Simulation summary

Calculations on rhombohedral sodium azide with DFT-PBEsol yield a volume of 14.7 Å³/atom. Calculations on Ru₂CuAl [P4/mmm, No. 123] with DFT (LDA) yield a volume of 12.5 Å³/atom. With PET-MAD-S 1.6 (machine-learned potential), we obtain for Ca₃PbF₈ [Pm-3m, No. 221] a volume of 14.5 Å³/atom. Calculations on CuHg₂GaTe₂S₂ [P1, No. 1] with r2SCAN+D3(BJ)-ATM yield a volume of 25.9 Å³/atom. Calculations on Ge₂TeS₂Se [Cm, No. 8] with DFT (LDA) yield a volume of 27.2 Å³/atom. With r2SCAN+SOC, we obtain for C15b Laves phase MgSnCu₄ a volume of 14.2 Å³/atom. Calculations on In₂GaAsPSb [Cm, No. 8] with HISS yield a volume of 26.9 Å³/atom. Calculations on Hf₃TiRh₂ [P4/mmm, No. 123] with hybrid DFT (HSE06) yield a volume of 18.0 Å³/atom.